Calculated properties

crystal; space group; case; method; volume per atom [Å³ per atom]
Ga4NP2As; I-42m; -; MS0; 18.2
Cl2I4P3Rh3; No. 8; -; rVV10; 24.9
γ-Ge3N4; -; -; PET-OMat-S (machine-learned potential); 10.2
BeCd2Te4Zn; No. 82; -; DFT (r2SCAN); 29.9
SSbZr2; No. 160; -; OFR2; 20.5
Cu2NiSc3; No. 123; -; r2SCAN+rVV10; 16.3
Mg2O4Pt; No. 65; -; hybrid DFT (HSE06); 11.0
Mg2Se3TeZn2; No. 5; -; MACE-MPA-0 (machine-learned potential); 27.0
AlIn2N6Sc3; No. 164; -; r2SCAN+rVV10; 11.2
Ca2Se3Sr; No. 71; -; DFT (r2SCAN); 27.7
AgCu3Ru2; No. 38; at 1.5 GPa; PET-OMat-S (machine-learned potential); 13.6
BaYCuSe3; Cmcm; -; PET-MAD-S 1.6 (machine-learned potential); 26.0
Hf2Ru6Sc3Zr; No. 71; -; DFT-PBEsol; 16.2
W2CuPd3; Pmm2; -; PET-MAD-S 1.6 (machine-learned potential); 14.5
inverse perovskite InNTi3; -; +2% biaxial strain in the (001) plane; r2SCAN+D3(BJ)-ATM+SOC; 14.6
Ca4Ag; I4/m; -; hybrid DFT (HSE06); 36.8
NScZr; No. 187; +0.75% biaxial strain in the (11-20) plane; PET-MAD-S 1.6 (machine-learned potential); 16.0
Si5Sn; No. 119; -; DFT (r2SCAN); 22.3
GeKP; No. 160; -; SG4; 24.6
Al2MgNiZn2Zr3; No. 38; -; DFT (r2SCAN); 17.3
ordered In0.5Ga0.5N; No. 10; -; PET-MAD-S 1.6 (machine-learned potential); 11.0
Al3AsP2; No. 119; -; DFT (LDA); 21.0
CaIr2NbTi; No. 119; -; revTPSS; 19.8
In2Al3As3P2; R3m; -; MS-B86bl; 24.4
As4Mo2TaW; No. 38; -; DFT (r2SCAN); 16.4
Hg4SSeTe3Zn; No. 8; -; CAM-B3LYP; 30.8
Al2AsBi; No. 160; -; DFT-PBEsol; 27.2
GaIn2P2Sb; No. 1; -; hybrid DFT (HSE06); 26.5
ordered Ge3.5Si2.5C; No. 160; -; r2SCAN+SOC; 18.6
TeY2Zn2; No. 187; -; optPBE-vdW; 24.8
Zr7Au; P4/mmm; -; DFT (r2SCAN); 21.9
NbIrCo; P63/mmc; at 4 GPa; DFT-PBEsol; 13.4